We ran r2SCAN+rVV10 on SnIn$_{2}$NiTe in P4/mmm and found that its states at the Fermi level per eV per atom of its element (Ni 3d) is 0.22, its states at the Fermi level per eV per atom of its element (In 5s) is 0.058, its states at the Fermi level per eV per atom of its element (In 5p) is 0.15, its states at the Fermi level per eV per atom of its element (Sn 5s) is 0.055, its states at the Fermi level per eV per atom of its element (Sn 5p) is 0.13 and its states at the Fermi level per eV per atom of its element (Te 5s) is 0.004.
We ran r²SCAN on Pt$_{2}$RhTa$_{3}$ in P4/mmm and found that its states at the Fermi level per eV per atom of its element (Ta 5d) is 0.85, its states at the Fermi level per eV per atom of its element (Rh 4d) is 0.30 and its states at the Fermi level per eV per atom of its element (Pt 5d) is 0.22.
We ran r²SCAN on the calcium yttrium iridium germanide CaYIr₄Ge₄ in P4/mmm and found that its states at the Fermi level per eV per atom of its element (Ca 3d) is 0.26, its states at the Fermi level per eV per atom of its element (Y 4d) is 0.67, its states at the Fermi level per eV per atom of its element (Ir 5d) is 0.28, its states at the Fermi level per eV per atom of its element (Ge 4s) is 0.026 and its states at the Fermi level per eV per atom of its element (Ge 4p) is 0.16.
When AgSrO$_{2}$ in P4/mmm is calculated with r²SCAN, the states at the Fermi level per eV per atom of its element (Ag 4d) is 0.23, the states at the Fermi level per eV per atom of its element (Sr 4d) is 0.008 and the states at the Fermi level per eV per atom of its element (O 2p) is 0.14.
When ZnNi$_{3}$Ti$_{2}$ in P4/mmm is calculated with r²SCAN, the states at the Fermi level per eV per atom of its element (Ti 3d) is 1.23, the states at the Fermi level per eV per atom of its element (Ni 3d) is 0.60 and the states at the Fermi level per eV per atom of its element (Zn 3d) is 0.010.
When IrRuSi$_{2}$ in Cm is calculated with r²SCAN, the states at the Fermi level per eV per atom of its element (Ru 4d) is 0.48, the states at the Fermi level per eV per atom of its element (Ir 5d) is 0.34 and the states at the Fermi level per eV per atom of its element (Si 3p) is 0.11.
We ran r²SCAN on MnCrP in P$\bar{6}$2m and found that its states at the Fermi level per eV per atom of its element (Cr 3d) is 0.35, its states at the Fermi level per eV per atom of its element (Mn 3d) is 0.46 and its states at the Fermi level per eV per atom of its element (P 3p) is 0.11.
When Rh$_{2}$MoTi$_{3}$ in P4/mmm is calculated with r²SCAN, the states at the Fermi level per eV per atom of its element (Ti 3d) is 0.58, the states at the Fermi level per eV per atom of its element (Mo 4d) is 0.78 and the states at the Fermi level per eV per atom of its element (Rh 4d) is 0.38.
We ran r²SCAN on Ca3Ni4Al4 in I-43m and found that its states at the Fermi level per eV per atom of its element (Ca 3d) is 0.29, its states at the Fermi level per eV per atom of its element (Ni 3d) is 0.32 and its states at the Fermi level per eV per atom of its element (Al 3p) is 0.40.
When Bi$_{2}$Rh$_{3}$La in P2$_{1}$/m is calculated with r²SCAN, the states at the Fermi level per eV per atom of its element (La 5d) is 0.35, the states at the Fermi level per eV per atom of its element (La 4f) is 0.064, the states at the Fermi level per eV per atom of its element (Rh 4d) is 0.64, the states at the Fermi level per eV per atom of its element (Bi 6s) is 0.040 and the states at the Fermi level per eV per atom of its element (Bi 6p) is 0.40.
When Nb$_{2}$ZrCa$_{3}$N$_{6}$ in C2/m is calculated with r²SCAN, the states at the Fermi level per eV per atom of its element (Ca 3d) is 0.16, the states at the Fermi level per eV per atom of its element (Zr 4d) is 0.37, the states at the Fermi level per eV per atom of its element (Nb 4d) is 0.94 and the states at the Fermi level per eV per atom of its element (N 2p) is 0.13.
When Bi$_{2}$PdZr$_{6}$ in P$\bar{6}$2m is calculated with r²SCAN, the states at the Fermi level per eV per atom of its element (Zr 4d) is 0.84, the states at the Fermi level per eV per atom of its element (Pd 4d) is 0.17, the states at the Fermi level per eV per atom of its element (Bi 6s) is 0.006 and the states at the Fermi level per eV per atom of its element (Bi 6p) is 0.058.